formula, symmetry, case, theory, result
BiAsS2, P3m1, on the lattice of BiAsSe2, PBE+D3(BJ), avg. NN distance r_NN 2.714 angstrom; mean radius of the first coordination shell around the sulfur site 2.841 angstrom
SrPbTi₂O₆, I4̄2m, "+3% uniaxial strain along [001], other dimensions held", DFT-PBE, avg. NN distance r_NN 2.140 angstrom; min. Sr–1NN distance 2.712 angstrom; distance from strontium to the furthest atom in its first coordination sphere 2.968 angstrom
LiScS₂, P3m1, "+2% biaxial strain in the (0001) plane, other dimensions held", PBE+D3(BJ), avg. NN distance r_NN 2.409 angstrom; min. Sc–1NN distance 2.312 angstrom; distance from scandium to the furthest atom in its first coordination sphere 2.815 angstrom
Sn₃GeS₈, -, "two-dimensional structure, +3% uniaxial strain along a shortest lattice vector, other dimensions held", DFT-PBEsol, avg. NN distance r_NN 2.505 angstrom; out-of-plane distance between the outermost atoms 3.002 angstrom; min. S–1NN distance 2.389 angstrom; distance from sulfur to the furthest atom in its first coordination sphere 2.584 angstrom
HfVSi₄, Amm2, +6.75% shear strain between [100] and [010], DFT-PBE, avg. NN distance r_NN 2.468 angstrom; min. Si–1NN distance 2.399 angstrom; distance from silicon to the furthest atom in its first coordination sphere 2.986 angstrom
Zr₂Hf₃, R3̄m, on the lattice of Zr2Ti3, DFT-PBEsol, avg. NN distance r_NN 2.871 angstrom; mean distance d_avg of the 14 nearest atoms from the Hf site 3.082 angstrom
SrHfO3, P4/mbm, "+1.5% uniaxial strain along [110], other dimensions held", DFT-r2SCAN, avg. NN distance r_NN 2.190 angstrom; min. Sr–1NN distance 2.654 angstrom; distance from strontium to the furthest atom in its first coordination sphere 2.891 angstrom
HfZr2N3, I4/mmm, "+2% biaxial strain in the (100) plane, other dimensions held", DFT-PBEsol, avg. NN distance r_NN 2.274 angstrom; min. N–1NN distance 2.258 angstrom; distance from nitrogen to the furthest atom in its first coordination sphere 2.350 angstrom